When the (10-10) surface of Ba2SrS3 (space group P-3m1) (15.2 Å film) is calculated with SCAN (remark: doubtful: it includes the strain energy of another functional's geometry), the surface energy is 1.02 J/m².
We ran revM06 on ordered GaP0.625As0.375 (space group P1) and found that its calculated widest gap near the Fermi level is 3.438 eV and its calculated gap between filled and empty levels is 3.438 eV.
We ran HSE06 on the (010) facet of Au5Cu (space group Amm2) (film thickness 5.7 Å) (remark: doubtful: it includes the strain energy of another functional's geometry) and found that its surface energy is 0.91 J/m².
We ran r2SCAN on the (11-20) surface of TiCrAlC (space group P-6m2) (7.3 Å film) (remark: doubtful) and found that its work function is 3.55 eV.
When Fe substituting for Ga (site 3 of 8) in Ga8N3P3Sb2 (space group Cm) (6.25% Fe) is calculated with r2SCAN, the density of states within about 0.4 eV of the Fermi level is 0.094 states/eV per atom, the spin polarisation near the Fermi level is -12.31 %, the net spin moment of the cell is 3.93 μB and the largest spin moment on one atom is 3.231 μB.
We ran BEEF-vdW on the (010) surface of GeSi5 (space group P21/m) (7.7 Å film, hydrogen-capped) (remark: doubtful: it includes the strain energy of another functional's geometry) and found that its surface energy relative to the bulk and H2 molecules is 0.268 J/m².
We ran HSE06 on Ba2Y2Te3SeH2 (space group Fmmm) and found that its mean distance from Te to its 2 nearest neighbours is 2.989 Å.
We ran HSEsol on a neutral H interstitial in Ru6Pt (space group C2/m) (supercell of 35 atoms) and found that its density of states within about 0.4 eV of the Fermi level is 0.753 states/eV per atom.
When the (100) facet of Ti4MoN4 (space group I4/m) (film thickness 9.9 Å) is calculated with r2SCAN, the surface energy is 2.43 J/m².
When a Ga atom occupying a Hg lattice site in CdHg2Te3 (space group F222) (1 of 10 replaced) is calculated with PBEsol, the lattice constant a is 3.153 Å, the lattice constant b is 8.176 Å, the lattice constant c is 24.75 Å, the mean distance from the doped site to its 6 nearest neighbours is 3.021 Å and the change in volume per atom is -0.208 %.
We ran HSE06+D3 on a 2D sheet of SnPt2Se6 (space group P-31m) (2-layer-thick film) and found that its mean distance to the nearest neighbour is 2.519 Å, its height between the outermost atoms is 8.854 Å and its mean spacing of the layers is 6.069 Å.
We ran r2SCAN+D3(BJ) on K3RbCdP2 (space group R3m) (remark: doubtful: it includes the strain energy of another functional's geometry) and found that its formation energy is -0.45 eV per atom.
When the (110) facet of TiPdZn2 (space group F-43m) (film thickness 8.6 Å) is calculated with rMS-RPBEl, the work function is 4.16 eV.
When a Cu atom occupying an Au lattice site (8-fold site) in Y2Au3Zn4Al (space group C222) (1 of 9 replaced) is calculated with PBEsol, the density of states within about 0.4 eV of the Fermi level is 0.461 states/eV per atom.
When the (11-20) facet of RbCrSe2 (space group P-3m1) (film thickness 5.7 Å) is calculated with SevenNet-0 (machine-learned potential), the surface energy is 0.34 J/m².
When the (100) facet of Gd2S3-type Sc2O3 (film thickness 11.2 Å) is calculated with HSE06, the mean distance to the nearest neighbour is 2.079 Å, the distance between the film's outermost nuclei is 10.44 Å and the shortest distance between two atoms is 2.017 Å.